Compound  Symmetry  Method  Remark  Formation energy [eV/atom]  measured
Si4S7O  No. 1  LDA  doubtful: it includes the strain energy of another functional's geometry  -0.9  -
CuSi2P3  No. 44  PBEsol+D3(BJ)  -  -0.2  -
Sr2Cd3O5  No. 71  LDA  doubtful: it includes the strain energy of another functional's geometry  -1.9  -
magnesium gallium selenide  No. 166  rVV10  -  -0.8  -
ordered Mg0.25Zn0.75S0.5Se0.5  No. 38  PBEsol+D3(BJ)  doubtful: it includes the strain energy of another functional's geometry  -0.9  -
Ca2HfNbSb4  No. 10  r²SCAN  -  -0.7  -
MoCo2Al3  No. 123  r²SCAN  -  -0.4  -
Ra4SrO5  No. 87  TPSS  doubtful: it includes the strain energy of another functional's geometry  -2.4  -
silicon phosphide  No. 194  RPA@r2SCAN  -  0.1  SiP (Cmc21): formation enthalpy = -15 kcal/mol
ordered W0.5Mo0.5Si1.75Ge0.25  No. 107  MS-PBEl  -  -0.3  -
Ti3VC2N2  Cmmm  HSE  doubtful: it includes the strain energy of another functional's geometry  -1.3  -
SrWS4  No. 88  MACE-MPA-0 (machine-learned potential)  -  -1.0  -
Ag2ZnGeS4  I-42m  HSE  -  -0.5  Ag2ZnGeS4 (phase not stated): formation enthalpy = -449.2 kJ/mol (298 K)
HfTi3C2As2  P3m1  OFR2  doubtful: it includes the strain energy of another functional's geometry  -1.0  -
ordered Al0.25In0.75As0.25Sb0.75  No. 25  r²SCAN  -  -0.3  -
NaMgSb  No. 129  LDA  -  -0.5  -
PbSn2ZnSe2S2  Cm  HSE  -  -0.5  -
ordered Cd0.5Hg0.5Se0.5S0.5  No. 9  TPSS  doubtful: it includes the strain energy of another functional's geometry  -0.4  -
VPdSi  No. 194  HSE  -  -0.7  -
ScZn2  No. 191  OFR2  -  -0.4  -
HfSn3S6Se2  R-3m  BLYP  doubtful: it includes the strain energy of another functional's geometry  -0.6  -
YNi4Cu  F-43m  RPA@r2SCAN  -  -0.3  -
Nb2S5  P21/m  optB88-vdW  doubtful: it includes the strain energy of another functional's geometry  -0.9  -
Ga3AlPBi3  No. 25  r²SCAN  -  -0.1  -